Calculated properties

Task: estimate the DFT-r2SCAN result for Ni2CoMo (I-4m2).
Answer: magnitude of the Co quadrupole coupling constant 4.93 MHz and maximum cobalt nuclear quadrupole resonance (NQR) frequency 1.06 MHz

Task: estimate the r2SCAN+U result for NaCo(SO4)F·2H2O (P21/m).
Answer: mean-field ordering temperature 47 K, Weiss constant θ -47 K, energy width of the spin-wave spectrum 8.1 meV and maximum magnon propagation speed 4.5 km/s

Q: What does DFT-r2SCAN give for Sc5Al3 (I4/mmm)?
A: The total magnetic moment per atom is 0.00 μB per atom.

Q: What does DFT-r2SCAN give for Al4PtRuNi2 (R-3m)?
A: The DOS(E_F) is 0.64 per eV per atom.